DFT results

According to PBEsol on HSE06 geometries, the model's 37 O atoms bonded to four Y in the amorphous Y2O3 in a stack of amorphous SiO2 capped with amorphous Y2O3 (remark: atoms' shifts narrowly missed their lab check; one small model of the interface) has an average O 1s binding-energy shift in the initial-state approximation, referenced to the mean of the oxygen atoms inside the amorphous Y2O3 of 0.07 eV, a lower end of the range of initial-state O 1s binding energy shifts from the average line inside the amorphous Y2O3 of -0.26 eV and a highest initial-state O 1s CLS from the average line in the interior of the amorphous Y2O3 of 0.45 eV.